DFT results

Compound & Theory & Remark & Result \\
\hline
Al (111) on V₂O₅ (001) & r2SCAN+rVV10 with HSE06 band edges & this method failed a lab check: a barrier's change between two metals on one substrate & Ec − EF at the interface 0.300 eV; EF − Ev at the interface 2.53 eV \\
CuTe (001)/BeSe (110) & r2SCAN+rVV10 & this method failed a lab check: work of separation & work of separation 0.219 J/m2 \\
monolayer HfS₂ stacked on monolayer MoSTe & r2SCAN+rVV10 with HSE06 band edges & unreliable, as it has next to no gap & ΔEc (HfS₂ relative to MoSTe) -1.15 eV \\
β-AlGaO3/β-Al0.25Ga1.75O3 on β-Ga2O3(−201) & a dielectric-dependent hybrid + spin-orbit coupling & - & ΔEc (β-Al₀.₂₅Ga₁.₇₅O₃ relative to β-AlGaO₃) -0.660 eV; calculated Eg(β-AlGaO₃) 6.05 eV; calculated Eg(β-Al₀.₂₅Ga₁.₇₅O₃) 5.25 eV \\